First-principles data

When CrPd6In (P4/mmm) (+0.5% uniaxial strain parallel to [100]) is calculated with r²SCAN, the DOS within ~0.4 eV of EF is 0.817 states/eV per atom and the maximum site-projected spin moment is 3.387 Bohr magnetons.

When VMoSiGe3 (Cm) is calculated with GGA-PBEsol, the DOS within ~0.4 eV of EF is 0.353 states/eV per atom.

We ran HSE06+D3(BJ) on TiBi4 (Ibam) and found that its DOS within ~0.4 eV of EF is 0.455 states/eV per atom.

When MoAu4 (C2/m) (ε_biax = +2% in the (010) plane, all other strains zero) is calculated with r²SCAN, the DOS within ~0.4 eV of EF is 0.517 states/eV per atom and the maximum site-projected spin moment is 2.327 Bohr magnetons.

We ran r²SCAN on IrGa (Pnma) (in the IrSi lattice) and found that its DOS within ~0.4 eV of EF is 0.546 states/eV per atom.

We ran GGA-PBEsol on LiZrPdAl (P-43m) and found that its DOS within ~0.4 eV of EF is 0.300 states/eV per atom and its relative energy vs. F-43m ordering is 136.5 meV per atom.

We ran r²SCAN on Fe2TlSe3 (Cmcm) (in the Fe2TlS3 lattice) and found that its DOS within ~0.4 eV of EF is 0.661 states/eV per atom.

We ran r²SCAN on VNiSb (Pnma) (on the lattice of VNiAs) and found that its DOS within ~0.4 eV of EF is 0.581 states/eV per atom.

We ran r²SCAN on Ni2AuCuIn8 (P422) and found that its DOS within ~0.4 eV of EF is 0.406 states/eV per atom.

When Re3PtS4Te4 (R3m) is calculated with GGA-PBEsol, the DOS within ~0.4 eV of EF is 0.389 states/eV per atom.

We ran WC on AgCrTeF2 (P4/mmm) (uud spin arrangement) and found that its DOS within ~0.4 eV of EF is 0.302 states/eV per atom, its DOS spin polarization near EF is 14.70 % and its maximum site-projected spin moment is 2.877 Bohr magnetons.

We ran GGA-PBEsol on HfTi2Fe3Rh3Ga3 (Imm2) and found that its DOS within ~0.4 eV of EF is 0.299 states/eV per atom.